crystal	space group	system	method	remark	result
(110)-oriented KO surface	Cmce	slab thickness = 7.2 Å	r²SCAN	-	surface energy 0.42 J/m2
CsKS	P4/nmm	V_K× defect, 24-site supercell	PBEsol	doubtful: the moment doesn't fit the electron count, so bands are partly filled on this k-mesh	net spin moment of the cell 0.872 μB; largest spin moment on one atom 0.126 μB